RbBr₂Cl (No. 160) by r2SCAN+rVV10 with independent particles and HSE06's gap, where absorption reaches 1 per μm (remark: by direct transitions alone, 0.31 eV above the indirect gap) → E(α = 1 μm⁻¹) 3.50 eV